Am$_2$(CN$_2$)Cl$_2$ (space group C2/m)
functional: r²SCAN
opposite-spin valence band edge below the VBM: 3.80 eV
opposite-spin conduction band edge above the CBM: 0.42 eV

C$_{10}$H$_{13}$CuN$_3$O$_7$ (space group P$\bar{1}$)
functional: r2SCAN+rVV10
opposite-spin valence band edge below the VBM: 0.12 eV
opposite-spin conduction band edge above the CBM: 0.89 eV

Cu(C$_3$H$_4$O$_3$N)$_2$·2H$_2$O (space group P$\bar{1}$)
functional: r2SCAN+rVV10
opposite-spin valence band edge below the VBM: 0.22 eV
opposite-spin conduction band edge above the CBM: 1.14 eV

Cs$_2$RbV$_3$F$_{12}$ (space group P$\bar{1}$)
functional: r2SCAN+U
opposite-spin valence band edge below the VBM: 3.39 eV
opposite-spin conduction band edge above the CBM: 1.23 eV

Cs3RuF7 (space group P4/mbm)
functional: r²SCAN
opposite-spin valence band edge below the VBM: 0.71 eV
opposite-spin conduction band edge above the CBM: 1.97 eV

Li$_2$Ni(CO$_3$)$_2$ (space group P2$_1$/c)
functional: r2SCAN+U
opposite-spin valence band edge below the VBM: 0.76 eV
opposite-spin conduction band edge above the CBM: 1.66 eV

Na$_2$IrTeO$_6$ (space group R3)
functional: r²SCAN
opposite-spin valence band edge below the VBM: 0.20 eV
opposite-spin conduction band edge above the CBM: 1.61 eV

EuAl$_2$Cl$_8$ (space group P2/c)
functional: r2SCAN+rVV10
opposite-spin valence band edge below the VBM: 3.94 eV
opposite-spin conduction band edge above the CBM: 0.24 eV